* CsAgSeBr6 (P312): r2SCAN + SOC spin-splitting energy ΔE (VB) 66 meV, CB spin splitting 150 meV
* U2CsO6 (Imma, #74): r2SCAN+U per-atom electron population of the occupied O(2p) states 4.6, barycentre of the filled part of the O 2p band referenced to the valence band edge E_v -2.91 eV
* Rh5NiSe8 (F-43m, #216): r2SCAN mean Ni Bader volume 14.6 Å3, mean Rh Bader volume 16.3 Å3, mean Se Bader volume 21.5 Å3
* Pt3CaSi2 (C2/m, #12): r2SCAN computed band gap in the presence of spin-orbit coupling 0.00 eV
* VTaCu6Te8 (P-4m2, #115): r2SCAN+rVV10 effective mass of holes in the a–b plane 0.57 m₀, hole eff. mass (c direction) 0.54 m₀
* AmLiS2 (R-3m, #166): r2SCAN density of states at the Fermi energy including spin-orbit interaction 0.55 per eV per atom
* zinc molybdate (C2/c, #15): r2SCAN+rVV10 absolute value of the nuclear quadrupole coupling constant of molybdenum 6.58 MHz, highest nuclear quadrupole resonance frequency of molybdenum 1.83 MHz
* PaLa2K2S6 (C2/m, #12): r2SCAN+rVV10 μ_0M 0.035 T